First-principles data

compound & symmetry & functional & remark & TaTe2–TaSe2 mixing energy (C2/m endmembers as reference) [meV atom⁻¹] \\
\hline
Ta3TeSe5 & Cm & MACE-MPA-0 (machine-learned potential) & doubtful: it includes the strain energy of another functional's geometry & 2.640 \\